[LDA on r²SCAN+rVV10 geometries] free-standing (100) slab of monoclinic (P21/c) HfO2 with 6 cation layers, 2×1 in-plane supercell, unpassivated (remark: not checked against measurements): specific surface energy (mean of both faces) = 2.03 J/m^2, total energy relative to the bulk m-phase (P21/c) = 575.5 meV per cation, magnitude of the vacuum-level step across the film = 0.00 eV
[one-shot HSE06 on r²SCAN+rVV10 orbitals and geometries] freestanding rutile-type SnO2 (P42/mnm) nanosheet with (110) faces and a thickness of 4 cation layers, 2×1 supercell, 2 × (NH substituted for O) per 43 Å² cell on each surface (remark: not checked against measurements): specific surface energy (mean of both faces, relative to the crystal and free NH3 and H2O at 0 K) = 1.35 J/m^2, energy relative to the bulk rutile (P42/mnm) phase and free NH3 and H2O at 0 K = 453.7 meV per cation, formation energy per NH replacing one O of the pristine slab, using NH3 and producing H2O (negative if favorable) = 0.184 eV
[LDA on r²SCAN+rVV10 geometries] a free-standing (001) film of 6 cation layers cut from tetragonal (P42/nmc) Hf0.5Zr0.5O2, indexed on a 3.6 × 3.6 × 5.2 Å cell, Hf and Zr in alternate planes, 2×1 cell, bare (remark: not checked against measurements; it may have no barrier to the lower form; only metastable): specific surface energy (mean of both faces) = 1.70 J/m^2, total energy relative to the bulk m-phase (P21/c) = 538.3 meV per cation, magnitude of the vacuum-level step across the film = 0.00 eV
[LDA on r²SCAN+rVV10 geometries] free-standing (100) slab of cubic (Fm-3m) ZrO2 with 2 cation layers, bare surfaces, constrained to its original symmetry (remark: not checked against measurements; keeps its phase only while its symmetry is held): specific surface energy (mean of both faces) = 3.08 J/m^2, total energy relative to the bulk m-phase (P21/c) = 2576.6 meV per cation, magnitude of the vacuum-level step across the film = 0.00 eV
[optB88-vdW//rev-vdW-DF2] orthorhombic Ni2Si (dinickel silicide) in Pnma, (111) facet, outer planes as cut: Si/Ni/Ni/Ni at depths of 0.0/0.6/0.7/0.9 Å, axes: 5.0 × 3.7 × 7.0 Å (remark: not checked against measurements): specific surface energy (at mid-range chemical potentials) = 2.36 J/m^2
[optB88-vdW//rev-vdW-DF2] CuAl in C2/m, (001) surface, outer planes as cut: AlCu/Al/Cu/Cu at depths of 0.0/0.1/1.3/1.4 Å, axes: 12.1 × 4.1 × 6.9 Å (remark: not checked against measurements): specific surface energy (at mid-range chemical potentials) = 1.22 J/m^2
[LDA on r²SCAN+rVV10 geometries] a free-standing (100) film of 6 cation layers cut from rutile (P42/mnm) TiO2, 2×2 cell, with 1 × (O replaced by 2 F) on each face per 54 Å² cell (remark: not checked against measurements): specific surface energy (mean of both faces, relative to the crystal and free HF and H2O at 0 K) = 0.59 J/m^2, E_sub per substitution of 2 F for one O on the pristine slab, using HF and producing H2O (negative when energetically favoured) = -1.632 eV, magnitude of the vacuum-level step across the film = 0.03 eV
[LDA on r²SCAN+rVV10 geometries] substrate-free cubic CeO2 film (Fm-3m fluorite phase, (100) orientation, 6 cation layers), clean slab (remark: not checked against measurements): specific surface energy (mean of both faces) = 1.91 J/m^2, energy relative to the bulk cubic (fluorite, Fm-3m) phase = 586.0 meV per cation, magnitude of the vacuum-level step across the film = 0.00 eV